DFT results

Crystal  Symmetry  System  Functional  Remark  Result
BiLi2RbBr3Cl3  P1  -1% biaxial strain in the (100) plane  r²SCAN  -  static relative permittivity 9.5
Zn2Mg4S3Se3  P3m1  -  r²SCAN  -  bulk modulus B_0 59 GPa
ordered Sn0.25Ge0.125Si0.625  Cmm2  -  LDA  -  volume per atom 22.8 Å³ per atom
SnMg6S8  Fm-3m  -  PBEsol  -  single-crystal elastic constant C44 45.99 GPa; Poisson's ratio ν_H in the Hill approximation 0.218; isotropic aggregate V_P 6.391 km/s; transverse elastic wave velocity in the polycrystal 3.838 km/s; elastic-constant Debye temperature T_D 476.2 K
GaAl4PAs4  R3m  -  GFN1-xTB (tight binding)  -  bulk modulus B_0 66 GPa
Ga7As4Sb3  R3m  at 4 GPa  HISS  -  volume per atom 23.7 Å³ per atom
Na6OTe2  Fm-3m  -  PBEsol  -  bulk modulus B_0 20 GPa
RhRuMoSi  I4/mmm  -  HSE06  -  transverse elastic wave velocity in the polycrystal 3.998 km/s; elastic-constant Debye temperature T_D 559.9 K
Hf2Nb2CN3  P-3m1  -  HSE06  -  ΔE_f -1.24 eV atom⁻¹
Rb2AsOF5  I4mm  -  DSH  -  calculated band gap 9.35 eV
Na2LiSbSeS3  Cm  -  PBEsol  -  volume per atom 22.7 Å³ per atom
NiRhMg4  P4/mmm  -  r2SCAN-L  -  volume per atom 16.5 Å³ per atom
In3Al5P6As2  R3m  -  r²SCAN  -  D_calc 3.677 g/cm3; average nearest-neighbor distance 2.431 Å; unit-cell parameter a 4.016 Å; unit cell dimension c 79.05 Å; avg. NN distance at the As site (4 neighbors) 2.491 Å
ordered Sn0.1Ge0.1Si0.8  Cm  -  GFN1-xTB (tight binding)  -  bulk modulus B_0 83 GPa
diindium pentatelluride (In2Te5)  I4/m  -  HLE16  doubtful  m_e* 0.36 m_e
SrCaAu2Ga2  P-3m1  -  r²SCAN  -  N(E) within ~0.2 eV of E_F 0.501 states/eV per atom